HSE06 run on 4H-SiC substrate with its polar faces covered by nitrided SiO2, O atom (bonded to 1 C at 1.43 Å and 1 Si at 1.62 Å with an angle of 137°; 2.6 Å from the defect's centre; 0.6 Å into the amorphous SiO2 from the interface at the C face (000-1) of 4H-SiC) at interstitial H (charge +1; 0.1 Å into the amorphous SiO2 from the interface at the C face (000-1) of 4H-SiC) in a stack (remark: one small model of the interface) finished: ground-state O partial charge from intrinsic atomic orbitals = -0.67 e
RPBE run on Cu_3 on F-terminated TiN(111), F filling every site of the next N layer, lowest form found, unreacted with the surface (remark: the same calculation in r2SCAN+rVV10 missed its lab check; the intact adatom is only metastable; a cluster changed between flat and heaped in this method; an idealized termination) finished: per-atom dissociation energy of the supported cluster into isolated adatoms = 1.20 eV, dissociation energy for loss of one atom as an isolated adatom = 1.53 eV
PBE0-D3(BJ)//ωB97X-D3(BJ) run on the gas-phase dissociation La(SiMe3)Cl2 → LaCl2 + SiMe3 (remark: not checked against measurements) finished: bond dissociation energy at 0 K = 2.26 eV
PBEsol run on P diffusion along the symmetric tilt grain boundary of hcp Ru with boundary plane (11-23) and tilt axis [1-100] (remark: the same calculation in r2SCAN missed its lab check) finished: energy penalty for substitutional occupancy by P relative to its most stable state there = 0.00 eV, E(P_Ru + V_Ru pair) − E(most stable P state there) = 1.22 eV, energy penalty for P as an interstitial or interstitialcy relative to its most stable state there = 0.14 eV
r2SCAN run on W (tungsten) (Im-3m), ordered alloy with Al substituting for 1 of 16 W atoms, neutral W15Al cell of symmetry Pm-3m, in tension along [100], other stresses relaxed finished: relative change in volume ΔV/V0 under 15% tensile strain = 4.6 %, relative change in volume ΔV/V0 under 17.5% tensile strain = 4.7 %
r2SCAN ΔSCF run on In-Ga-Zn oxide (amorphous, 2:1:1 metal atomic ratio), metal with a share of the trapped electrons at an O vacancy (charge 0) (remark: not checked against measurements; a learned potential made the glass; some sites may ionize in a larger cell; some sites include a lasting rearrangement of the glass) finished: In 3d core-level shift (CLS) averaged over 35 In sites and referenced to the mean In binding energy in the defect-free film = -0.28 eV, minimum In 3d core-level shift (CLS) across 35 In sites, referenced to the mean In binding energy in the defect-free film = -0.88 eV, In 3d core-level shift (CLS) from the mean In 3d BE of the defect-free film, maximum across the 35 sites that are In = 0.15 eV, In 3d ΔBE spread (1σ over the 35 selected sites that are In) = 0.25 eV, mean In 3d core-level binding-energy shift over the 20 sites bonded to 4 O (relative to the In mean in the defect-free film) = -0.23 eV
r2SCAN ΔSCF on r2SCAN+rVV10 geometries run on hydroxylated monoclinic HfO2(-111) slab carrying 2.3 terminal OH groups, 2.3 bridging OH groups and 2.3 H2O molecules per square nanometer of surface, O atom (bonded to Ru; accepting an H bond from O) of intact adsorbed RuO4, coverage 0.76 per nm² (remark: its lab check passed, but had no case like this; a bond of the surface opens) finished: initial-state component of the O 1s binding energy shift with respect to the substrate line = 1.87 eV
r2SCAN run on a-Ga2O3, O atom (bonded to 2 Ga; 3.75 Å from the defect) at an O vacancy (charge 0; the missing O was bonded to 3 Ga; nearest metals Ga at 1.4 Å, Ga at 1.7 Å, Ga at 2.3 Å, Ga at 3.3 Å and Ga at 3.4 Å) (remark: such values missed their lab check; a learned potential made the glass; includes a lasting rearrangement of the glass) finished: electric quadrupole coupling constant C_Q of the O-17 nucleus = 5.82 MHz, EFG asymmetry parameter η = 0.80
r2SCAN run on Si3Ge:N (P-4m2, [N] = 3.8×10²⁰ cm⁻³, 1.04% of Si sites), ordered alloy, periodic array of neutral dopants, site beside 4 Si, at the undoped r2SCAN lattice, site symmetry m, no spin-orbit coupling (remark: not checked against measurements; another form is close in energy, and other methods may prefer it) finished: valence-band shift ΔEv relative to the undoped crystal, aligned at the host cores = -0.016 eV, band-unfolding weight of the VBM state = 94 %, nitrogen character of the valence band edge = 1.1 %, valence band edge spin splitting (minority minus majority) = -0.009 eV, ΔE_CBM (doped minus undoped, host cores aligned) = 0.004 eV, retained spectral weight at the conduction band minimum (CBM) = 97 %
LAK on r2SCAN geometries run on In-Ga-Zn oxide (amorphous, 1:4:1 metal atomic ratio), H atom (neighbours Ga at 1.54 Å (which has 3 O); nearest O at 2.50 and 2.58 Å) at interstitial H (charge -1; as H on metal; nearest metals Ga at 1.5 Å, Ga at 2.6 Å, Ga at 2.6 Å, In at 2.9 Å and Zn at 3.2 Å) (remark: such values missed their lab check, which had only other elements; a learned potential made the glass; usually not the lowest form at this charge; includes a lasting rearrangement of the glass) finished: ²H quadrupole coupling constant C_Q = 0.082 MHz, EFG asymmetry parameter η = 0.05
optB88-vdW//rev-vdW-DF2 run on the reaction Ni(iPr-dad)2* → Ni(iPr-dad)* + iPr-dad* on Ni/Si-terminated NiSi(010) (axes b < a < c), iPr-dad: 1,4-diisopropyl-1,4-diazabutadiene (remark: this method puts whole depositions too far uphill; the surface itself rearranges) finished: reaction energy with each species adsorbed separately = -2.43 eV
r2SCAN run on interfacial Ge dangling bond (Si₂Ge back-bonds) at SiO2 on unstrained Si0.5Ge0.5(001), 0.9 Å into the Si0.5Ge0.5 from interface 1, total charge 0, reaction: Ge• + H2 → Ge-H + H (remark: one path at one site in one model; the same calculation in HSE06 missed its lab check) finished: reaction energy ΔEr with non-interacting reactants and non-interacting products = 1.37 eV
ωB97M-V/SMD//B3LYP-D4 run on intermediate in the aqueous oxidation of the Si-Ge bond of SiH2(OH)-GeH3 (a cluster model of SiGe) by H2O2 with HCl, 3 further explicit waters, etchant at 1 mol/L, its parts already together, multistep oxidation; at this point: adduct finished: Wiberg bond index of the Si–Ge bond to the leaving group = 0.96, intrinsic atomic orbital partial charge on the central silicon atom = 0.83 e, partial charge on the leaving germanium from intrinsic atomic orbital analysis = 0.18 e
rev-vdW-DF2 run on pristine Rh(111) slab, band of the rock of CH3 bonded to two Rh (the lower in wavenumber of 2 such; one mode per cell) at the reacting site before the step Me* + H* → CH4 (earlier: CH4 dissociates at a bond to H), 1.0 nm² cell (remark: such values missed their lab check in r2SCAN+rVV10) finished: harmonic frequency = 609 cm⁻¹
rev-vdW-DF2 run on Co(iPr-dad)2 adsorbed on Si-terminated CoSi2(111) precovered with 6.1 Co per nm², 1.49 nm² cell, iPr-dad: 1,4-diisopropyl-1,4-diazabutadiene finished: nearest-neighbour Co_ads–Si_surf distance = 2.41 Å, d_min(Co_ads-Co_surf) = 2.52 Å, nearest-neighbour N_ads–Co_surf distance = 1.93 Å, nearest-neighbour C_ads–Co_surf distance = 1.97 Å, longest C-C bond length in the adsorbate = 1.53 Å, longest carbon-nitrogen bond length in the adsorbate = 1.49 Å
PBEsol on r2SCAN geometries run on Ti3SiC2 (P63/mmc), Mn on Si's site (remark: not checked against measurements) finished: Mn impurity formation energy, referenced to bulk Mn and bulk Si = 2.01 eV
RPBE//r2SCAN+rVV10 run on α-cristobalite SiO2(101) surface with a single-silanol density of 4.9 nm⁻², reaction O-H* + Co(acac)3 → O-Co(acac)2* + Hacac (first ligand exchange), 1.63 nm² cell (remark: r2SCAN+rVV10 missed its lab check on barriers; the saddle may be that of another motion) finished: Ea,overall incl. desorption (largest energy increase from any state to a later one) = 1.64 eV
G0W0@ωB97X-D3(BJ)//ωB97X-D3(BJ) run on gaseous AsHBr, name: bromohydridoarsenic (remark: not checked against measurements) finished: ionisation energy of occupied level 7, counted from the highest, degenerate levels grouped = 13.4 eV, ionisation energy of occupied level 8, counted from the highest, degenerate levels grouped = 19.1 eV, ionisation energy of occupied level 9, counted from the highest, degenerate levels grouped = 20.0 eV, ionisation energy of occupied level 10, counted from the highest, degenerate levels grouped = 24.6 eV
r2SCAN run on TaN (P-6m2), Os on N's site finished: Bader charge on Os = -1.22 e, atomic magnetic moment of osmium = 0 μB, relaxation volume = 18.8 Å^3, minimum Os-Ta distance = 2.32 Å, minimum Os-N distance = 2.67 Å
r2SCAN + T-matrix and Boltzmann transport run on InAs (indium arsenide), Mg_{i}, charge +2, no free-carrier scattering, 1e20 defects/cm³ (remark: this method missed its lab check on dopants that give free carriers; the defect's scattering is probably a little low; the host's gap nearly or wholly closes in this functional) finished: lattice thermal conductivity at 300 K with defect scattering from force-constant changes only (defect mass neglected) = 17.0 W/m-K
HSE06 run on NH2 on Te's site in free-standing monolayer 2H-MoTe2 (remark: such values missed their lab check) finished: (+1/0) charge transition level above the VBM = 0.77 eV, (+1/0) charge transition level below the CBM = 0.80 eV, CTL (+1/0) w.r.t. vacuum = -4.45 eV
PBE0-D3(BJ)//ωB97X-D3(BJ) run on gas-phase abstraction Co(EtCp)2 + H → Co(cyclo[C(CH2CH2)CHCHCHCH])(EtCp) + H2 (remark: the same calculation in ωB97M-V missed its lab check on activation energies) finished: ΔH‡ (298 K, triplet path, vs. separated reactants) = 27.1 kJ mol⁻¹
optB88-vdW on rev-vdW-DF2 geometries run on unmodified GaN (10-10) surface, ordered monolayer of the carboxylic acid C9H18O2 (R-COOH → RCOO* + H*, R = octyl, H* on a surface anion), 3.04 molecules per nm², 1 per cell (remark: not checked against measurements) finished: reaction energy per molecule relative to the uncoated surface and gas-phase molecules (negative = favorable) = -4.36 eV
DD-PBE0 on HSE06 geometries run on hexagonal lanthanum oxide, (N_{O}–V_{O}) defect complex, charge 0, spin 1/2, on the O site with 6 La at a mean 2.73 Å and the O site with 4 La at a mean 2.39 Å, about Cs symmetry, nucleus: La with 7 O at 2.35 to 2.75 Å, 3.82 Å from the atom with the most spin, mean of 2 alike finished: net unpaired spin inside the atomic Voronoi polyhedron = 0.001 electrons
HSE06 run on AlN (aluminum nitride), Cr_{Al}, charge -2, spin 5/2, about C3v symmetry, nucleus: Al with 4 N at 1.88 to 1.89 Å, 5.1 Å from the atom with the most spin (remark: the isotropic part lacks core polarization) finished: isotropic ²⁷Al HFCC = 2.56 MHz, b(²⁷Al) = (A∥ − A_iso)/2 = 0.27 MHz
rev-vdW-DF2//r2SCAN+rVV10 run on alpha-AlF3 (01-12), 6-fold coordinated site, ligand transfer F* + HCOOH → HCOO* + HF, which hands HCOO to a top Al atom (originally bonded to 6 F), 1.92 nm² cell (remark: not checked against measurements) finished: adsorption energy before reaction (negative if bound) = -1.89 eV, reaction energy from the separated reactants to the separated products = -0.97 eV
transition-state theory on r2SCAN+rVV10 run on Al2O3 (amorphous), one triplet O2 molecule, at one cell's bottleneck, centred 1.63 Å from the nearest atom of the undisturbed glass, closest contact O to Al 1.92 Å (remark: not checked against measurements; a learned potential made the glass; bonds of the glass change; the search can miss sites where the gas takes an electron or reacts; for the intact gas, which may also react with the glass; the gas reacts beyond the saddle; the gas is partly an ion, which semilocal DFT favours; some of the gas's spin passes to the glass; a lower path may be missing; uncertain by an order of magnitude or more; a real film may be far more permeable) finished: common logarithm of that cell's permeation coefficient in mol/(m s Pa) for a dilute gas at 25 °C = -96.4, common logarithm of that cell's permeation coefficient in mol/(m s Pa) for a dilute gas at 200 °C = -66.7, common logarithm of that cell's permeation coefficient in mol/(m s Pa) for a dilute gas at 400 °C = -51.6
HSE06 ΔSCF on r2SCAN+rVV10 geometries run on bare monoclinic ZrO2(-111), Zr atom (bonded to 3 N, H and 5 C, and to O of the surface) of intact adsorbed ZrCp(NMe2)3, coverage 0.75 per nm² (remark: its lab check passed, but had no case like this; less sure for a transition metal in a compound) finished: ΔBE(Zr 3d5/2) vs. the substrate peak = 0.08 eV
r2SCAN run on GaAs (gallium arsenide), (C_{As}–V_{As}) defect complex, net spin 0 μB at charge +2 and 1 μB at charge +1 (remark: one charge is never the lowest (negative U); other motions may carry the capture; such barriers missed their lab check, and real ones can be far lower) finished: Marcus barrier for electron capture in charge state +2 = 0.08 eV
r2SCAN with half a core hole run on amorphous In-Zn mixed oxide with a molar In-to-Zn ratio of 1:5, O atom (neighbours Zn at 2.01 Å (which has 4 O), Zn at 2.02 Å (4 O), In at 2.07 Å (4 O), Zn at 2.13 Å (5 O); 2.55 Å from the defect) at an O vacancy (charge 0; the missing O was bonded to 3 In and 2 Zn; nearest metals In at 1.5 Å, Zn at 2.2 Å, Zn at 2.3 Å, In at 2.6 Å and In at 2.6 Å), 1 eV broadening, energy scale calibrated to ZnO's measured peak (remark: such values missed their lab check; a learned potential made the glass) finished: O K-edge absorption onset at a cross section of 0.25 Mb = 531.00 eV, O K-edge absorption centroid position in the 528–548 eV window = 538.20 eV, O K-edge NEXAFS peak energy (sole peak) = 536.6 eV
r2SCAN run on surface obtained by adding 4.8 H atoms per nm² to bare Mo(110), recoil ejection of MoH from the surface, kick along the outward normal to the group MoH as a whole with ligands that it shared with its neighbours, which has 10 Mo-Mo, 1 Mo-H and 2 H-Mo bonds to the surface and whose Mo lies 1.10 Å below the highest atom, 0.84 nm² cell at 0 K (remark: this method missed its lab check on differences between elements' cohesive energies) finished: ΔE for removal of neutral MoH to infinity (all atoms frozen) = 8.61 eV
r2SCAN on r2SCAN+rVV10 geometries run on B- and P-doped silica glass with B:P:Si = 3:2:14 (simulated as Si28B6P4O75), reaction Si-O + CH3OH → Si-OCH3 + H-O of one molecule with one Si-O bond, at one 1.61 Å bond picked as typical, with the attacked Si bonded to 4 O, and the leaving O to 2 Si at an angle of 137° to the bond (remark: barely checked against measurements; the glass is a bond-switching model; probably about 0.2 eV too low, to judge by coupled cluster on molecules; the highest of 2 saddles) finished: energy of the transition state with respect to the separated reactants (free molecule and glass) = 2.08 eV, ΔE‡ relative to the molecule's lowest minimum beside the bond = 1.58 eV